Simulation summary

Formula, System, Theory, Force pulling the In back (at 19.12 fs) [eV/Å], Force pulling the In back (at 37.14 fs) [eV/Å], Force pulling the In back (at 57.15 fs) [eV/Å], Force pulling the In back (at 82.14 fs) [eV/Å], Force pulling the In back (at 104.88 fs) [eV/Å], Force pulling the In back (at 129.34 fs) [eV/Å]
bare In0.5Ga0.5As(110), "recoil ejection of In from the surface, kick 25° from the outward normal at a random open azimuth to the In atom, which has 3 In-As bonds to the surface and lies 0.71 Å below the highest atom, 1.46 nm² cell at 0 K, one trajectory after a recoil of 6.46 eV", r2SCAN molecular dynamics, 1.79, 2.15, 0.87, 0.76, 0.86, 0.82